1. (100)-oriented molybdenum with 20.2 × 10¹⁴ chlorine atoms/cm² added to its bare surface, recoil ejection of Cl from the surface, kick along the outward normal to the Cl atom, which has 1 Cl-Mo bond to the surface and lies 2.27 Å below the highest atom, 0.79 nm² cell at 0 K: r2SCAN molecular dynamics (remark: this method missed its lab check on differences between elements' cohesive energies; it probably has to squeeze past another atom) energy threshold for recoil-induced ejection (E_thr) 5.29 eV, ratio of threshold recoil energy to frozen-atom removal energy 1.43
2. silicon (110) terminated by hydrogen on each top silicon atom, then given 1.6 more hydrogen atoms per nm², recoil ejection of H from the surface, kick along the outward normal to the H atom, which has 1 H-Si bond to the surface and is outermost, 1.25 nm² cell at 0 K: r2SCAN molecular dynamics (remark: this method missed its lab check on differences between elements' cohesive energies) energy threshold for recoil-induced ejection (E_thr) 3.79 eV, ratio of threshold recoil energy to frozen-atom removal energy 1.04
3. rearranged form of bare monoclinic HfO2(001), recoil ejection of O from the surface, kick along the outward normal to the O atom, which has 3 O-Hf bonds to the surface and lies 1.59 Å below the highest atom, 1.06 nm² cell at 0 K: r2SCAN molecular dynamics (remark: not checked against measurements) energy threshold for recoil-induced ejection (E_thr) 12.0 eV, ratio of threshold recoil energy to frozen-atom removal energy 1.22
4. SiO2(101) (α-cristobalite) with 4.9 single silanols/nm², post-modified with 1.2 HCl/nm², recoil ejection of H2O from the surface, kick along the outward normal to the group H2O as a whole, which has 1 O-Si bond to the surface and whose O lies 1.40 Å below the highest atom, 1.63 nm² cell at 0 K: r2SCAN molecular dynamics (remark: not checked against measurements; may be off, as the trajectory didn't conserve energy well; it passes close to another atom; the threshold for a recoil of one of its atoms alone could be quite different) energy threshold for recoil-induced ejection (E_thr) 7.07 eV, ratio of threshold recoil energy to frozen-atom removal energy 1.14
5. monolayer of MoS2, then modified (S replaced by 2 O: 8.6 per nm²), recoil ejection of MoO from the surface, kick along the outward normal to the group MoO as a whole with ligands that it shared with its neighbours, which has 3 Mo-S, 3 Mo-O and 1 O-Mo bonds to the surface and whose Mo lies 3.35 Å below the highest atom, 1.40 nm² cell at 0 K: r2SCAN molecular dynamics (remark: not checked against measurements; the threshold for a recoil of one of its atoms alone could be quite different) critical recoil energy for the Mo to be ejected as MoO2 11.7 eV
6. (100) surface of TiN, bare before 11.2 N per nm² were replaced by O, recoil ejection of Ti from the surface, kick along the outward normal to the Ti atom, which has 5 Ti-O bonds to the surface and lies 0.88 Å below the highest atom, 0.71 nm² cell at 0 K: r2SCAN molecular dynamics (remark: not checked against measurements; the free atom's calculated spin isn't the real one's) energy threshold for recoil-induced ejection (E_thr) 5.80 eV, ratio of threshold recoil energy to frozen-atom removal energy 0.96
7. bare bixbyite In2O3(111), recoil ejection of O from the surface, kick along the outward normal to the O atom, which has 4 O-In bonds to the surface and lies 1.36 Å below the highest atom, 1.78 nm² cell at 0 K: r2SCAN molecular dynamics (remark: not checked against measurements) energy threshold for recoil-induced ejection (E_thr) 7.38 eV, ratio of threshold recoil energy to frozen-atom removal energy 1.14